1. ZrPt2S2Se4 in C2/m, monoclinic: r2SCAN+D3(BJ) density ρ 7.243 g/cm³, mean nearest-neighbour distance 2.487 Å, unit-cell parameter a 13.63 Å, b-axis lattice constant 3.695 Å, lattice constant c 8.126 Å, angle between the a and c axes of the conventional cell 105.2 °
2. Rb2HfI6 in R-3: r2SCAN+D3(BJ) density ρ 4.842 g/cm³, mean nearest-neighbour distance 3.042 Å, unit-cell parameter a 8.195 Å, lattice constant c 19.65 Å, average nearest-neighbor distance at the 6-coordinate Rb site 3.891 Å
3. Ba2Sr2SSe3 in Pmmm, orthorhombic: DFT (r2SCAN) density ρ 4.510 g/cm³, mean nearest-neighbour distance 3.186 Å, unit-cell parameter a 4.530 Å, b-axis lattice constant 6.444 Å, lattice constant c 9.067 Å, mean bond length at the Ba site for 6-fold coordination 3.211 Å
4. Sc6SbAs3Se2 in C2, monoclinic: DFT (r2SCAN) density ρ 5.035 g/cm³, mean nearest-neighbour distance 2.719 Å, unit-cell parameter a 6.784 Å, b-axis lattice constant 11.78 Å, lattice constant c 6.777 Å, angle between the a and c axes of the conventional cell 109.4 °